Simulation summary

Q: What does DFT-r2SCAN give for Al2B3N5 (I-4m2) (at 4 GPa)?
A: The static dielectric constant is 9.0.

Q: What does DFT-r2SCAN give for rhombohedral Mg3 O8 Sb2 (R-3m)?
A: The static dielectric constant is 9.9.